* ordered Rb0.5Li0.5TaO3 [Pmm2], +2% uniaxial strain along [100], other dimensions held: SCAN (remark: doubtful) hole mass (harmonic mean over directions) 1.939 m_e
* ZnSnSeTe [R3m]: LDA density of states within about 0.2 eV of the Fermi level 0.220 states/eV per atom, mean Fermi velocity 6.370 10⁵ m/s
* NbYO4 [I4_1/a], on the lattice of YVO4: PBEsol static dielectric constant 25.0
* cassiterite (SnO2): PBEsol calculated band gap 0.55 eV; vs experiment: band gap = 3.59 eV (rutile)
* ordered PbSe0.4Te0.6 [C2/m], +0.5% biaxial strain in the (001) plane: LDA (remark: doubtful: the gap is so narrow that the bands may be inverted) electron effective mass 0.11 electron masses
* MnTe [P63/mmc], -1.5% biaxial strain in the (0001) plane: AM05 (remark: doubtful) density of states within about 0.2 eV of the Fermi level 0.352 states/eV per atom
* CuI2, sheet: r2SCAN density of states within about 0.2 eV of the Fermi level 0.816 states/eV per atom
* AlCuAg [P3m1], at 9 GPa: LAK volume 14.5 Å³ per atom